Simulation summary

scalar-relativistic r2SCAN predicts that the H + Y system (two neutral atoms in free space) (lowest state found, classical two-body scattering using the repulsive portion of V(R), COM collision energy) (remark: not checked against measurements) has a momentum transfer cross-section σmt at a collision energy of 100 eV of 1.11 Å², a momentum transfer cross-section σmt at a collision energy of 300 eV of 0.492 Å², a momentum transfer cross-section σmt at a collision energy of 1000 eV of 0.161 Å² and a momentum transfer cross-section σmt at a collision energy of 3000 eV of 0.0506 Å².

scalar-relativistic LDA gives an isolated pair of neutral H and Zn atoms (lowest electronic state found, classical scattering by the repulsive part of the potential, by centre-of-mass energy) (remark: not checked against measurements) a momentum transfer cross-section σmt at a collision energy of 100 eV of 0.763 Å², a momentum transfer cross-section σmt at a collision energy of 300 eV of 0.350 Å², a momentum transfer cross-section σmt at a collision energy of 1000 eV of 0.128 Å² and a momentum transfer cross-section σmt at a collision energy of 3000 eV of 0.0391 Å².

scalar-relativistic MP2 gives an isolated pair of neutral Nb and Rh atoms (lowest electronic state found, classical scattering by the repulsive part of the potential, by centre-of-mass energy) (remark: not checked against measurements; less sure, as one determinant describes the pair poorly; far from CCSD(T), as second order isn't enough) a momentum transfer cross-section σmt at a collision energy of 100 eV of 4.40 Å², a momentum transfer cross-section σmt at a collision energy of 300 eV of 2.98 Å², a momentum transfer cross-section σmt at a collision energy of 1000 eV of 1.77 Å² and a momentum transfer cross-section σmt at a collision energy of 3000 eV of 0.943 Å².

scalar-relativistic CCSD(T) gives the V + As system (two neutral atoms in free space) (lowest state found, classical two-body scattering using the repulsive portion of V(R), COM collision energy) (remark: not checked against measurements) a momentum transfer cross-section σmt at a collision energy of 100 eV of 3.78 Å², a momentum transfer cross-section σmt at a collision energy of 300 eV of 2.30 Å², a momentum transfer cross-section σmt at a collision energy of 1000 eV of 1.16 Å² and a momentum transfer cross-section σmt at a collision energy of 3000 eV of 0.583 Å².

scalar-relativistic CCSD(T) gives the Cl + Te system (two neutral atoms in free space) (lowest state found, classical two-body scattering using the repulsive portion of V(R), COM collision energy) (remark: not checked against measurements) a momentum transfer cross-section σmt at a collision energy of 100 eV of 4.61 Å², a momentum transfer cross-section σmt at a collision energy of 300 eV of 2.73 Å² and a momentum transfer cross-section σmt at a collision energy of 1000 eV of 1.39 Å².

scalar-relativistic CCSD(T) predicts that the Na + Mg system (two neutral atoms in free space) (lowest state found, classical two-body scattering using the repulsive portion of V(R), COM collision energy) (remark: not checked against measurements) has a momentum transfer cross-section σmt at a collision energy of 100 eV of 2.31 Å², a momentum transfer cross-section σmt at a collision energy of 300 eV of 1.26 Å², a momentum transfer cross-section σmt at a collision energy of 1000 eV of 0.499 Å² and a momentum transfer cross-section σmt at a collision energy of 3000 eV of 0.199 Å².

scalar-relativistic PBE0 predicts that the F + S system (two neutral atoms in free space) (lowest state found, classical two-body scattering using the repulsive portion of V(R), COM collision energy) (remark: not checked against measurements) has a momentum transfer cross-section σmt at a collision energy of 100 eV of 2.05 Å², a momentum transfer cross-section σmt at a collision energy of 300 eV of 1.23 Å², a momentum transfer cross-section σmt at a collision energy of 1000 eV of 0.525 Å² and a momentum transfer cross-section σmt at a collision energy of 3000 eV of 0.209 Å².

scalar-relativistic LDA gives an isolated pair of neutral I and Cs atoms (lowest electronic state found, classical scattering by the repulsive part of the potential, by centre-of-mass energy) (remark: not checked against measurements) a momentum transfer cross-section σmt at a collision energy of 100 eV of 6.69 Å², a momentum transfer cross-section σmt at a collision energy of 300 eV of 4.05 Å², a momentum transfer cross-section σmt at a collision energy of 1000 eV of 2.19 Å² and a momentum transfer cross-section σmt at a collision energy of 3000 eV of 1.15 Å².

scalar-relativistic MP2 predicts that the Ga + Xe system (two neutral atoms in free space) (lowest state found, classical two-body scattering using the repulsive portion of V(R), COM collision energy) (remark: not checked against measurements) has a momentum transfer cross-section σmt at a collision energy of 100 eV of 4.87 Å² and a momentum transfer cross-section σmt at a collision energy of 300 eV of 3.00 Å².

scalar-relativistic Hartree-Fock gives an isolated pair of neutral H and Rb atoms (lowest electronic state found, classical scattering by the repulsive part of the potential, by centre-of-mass energy) (remark: not checked against measurements) a momentum transfer cross-section σmt at a collision energy of 100 eV of 1.10 Å², a momentum transfer cross-section σmt at a collision energy of 300 eV of 0.460 Å², a momentum transfer cross-section σmt at a collision energy of 1000 eV of 0.151 Å² and a momentum transfer cross-section σmt at a collision energy of 3000 eV of 0.0479 Å².

scalar-relativistic CCSD(T) predicts that the Ru + Ba system (two neutral atoms in free space) (lowest state found, classical two-body scattering using the repulsive portion of V(R), COM collision energy) (remark: not checked against measurements) has a momentum transfer cross-section σmt at a collision energy of 100 eV of 5.19 Å² and a momentum transfer cross-section σmt at a collision energy of 300 eV of 3.49 Å².

scalar-relativistic ωB97M-V gives the K + Cd system (two neutral atoms in free space) (lowest state found, classical two-body scattering using the repulsive portion of V(R), COM collision energy) (remark: not checked against measurements) a momentum transfer cross-section σmt at a collision energy of 100 eV of 4.34 Å², a momentum transfer cross-section σmt at a collision energy of 300 eV of 2.56 Å², a momentum transfer cross-section σmt at a collision energy of 1000 eV of 1.37 Å² and a momentum transfer cross-section σmt at a collision energy of 3000 eV of 0.676 Å².

scalar-relativistic LDA predicts that the Ar + Pb system (two neutral atoms in free space) (lowest state found, classical two-body scattering using the repulsive portion of V(R), COM collision energy) (remark: not checked against measurements) has a momentum transfer cross-section σmt at a collision energy of 100 eV of 4.86 Å², a momentum transfer cross-section σmt at a collision energy of 300 eV of 2.92 Å², a momentum transfer cross-section σmt at a collision energy of 1000 eV of 1.56 Å² and a momentum transfer cross-section σmt at a collision energy of 3000 eV of 0.799 Å².

scalar-relativistic Hartree-Fock predicts that the Sr + Cs system (two neutral atoms in free space) (lowest state found, classical two-body scattering using the repulsive portion of V(R), COM collision energy) (remark: not checked against measurements) has a momentum transfer cross-section σmt at a collision energy of 100 eV of 6.41 Å², a momentum transfer cross-section σmt at a collision energy of 300 eV of 3.74 Å², a momentum transfer cross-section σmt at a collision energy of 1000 eV of 1.93 Å² and a momentum transfer cross-section σmt at a collision energy of 3000 eV of 1.02 Å².

scalar-relativistic CCSD(T) predicts that the S + Sr system (two neutral atoms in free space) (lowest state found, classical two-body scattering using the repulsive portion of V(R), COM collision energy) (remark: not checked against measurements) has a momentum transfer cross-section σmt at a collision energy of 100 eV of 4.12 Å², a momentum transfer cross-section σmt at a collision energy of 300 eV of 2.42 Å², a momentum transfer cross-section σmt at a collision energy of 1000 eV of 1.14 Å² and a momentum transfer cross-section σmt at a collision energy of 3000 eV of 0.543 Å².

scalar-relativistic CCSD(T) gives the As + I system (two neutral atoms in free space) (lowest state found, classical two-body scattering using the repulsive portion of V(R), COM collision energy) (remark: not checked against measurements) a momentum transfer cross-section σmt at a collision energy of 100 eV of 5.05 Å² and a momentum transfer cross-section σmt at a collision energy of 300 eV of 3.13 Å².